Simulation summary

We ran DFT (PBEsol) on the band of the antisymmetric C-H stretch of CH3 bonded to O (6 modes per cell) at the reacting site after the step O-H* + Hf(OMe)4 → O-Hf(OMe)3* + MeOH on SiO₂(101) (α-cristobalite, 4.9 single silanols/nm²) (1.6 nm² cell) (remark: not checked against measurements; the product may have lower forms; rough, from few k-points) and found that its infrared intensity (per cell, summed over both in-plane directions) is 110 km/mol.

We ran r2SCAN+rVV10 on the band of the antisymmetric deformation of CH3 bonded to Si (6 modes per cell) at the reacting site after the step Si-H* + SiMe3(NMe2) → Si-SiMe3* + HNMe2 on Si(110) with 100% of its topmost atoms present as Si–H (one H each) (1.3 nm² cell) (remark: not checked against measurements; this method's intensities are noisy on Si and Ge, and weak ones by twofold or more; the product may have lower forms) and found that its infrared intensity (per cell, field normal to the surface) is 3.6 km/mol.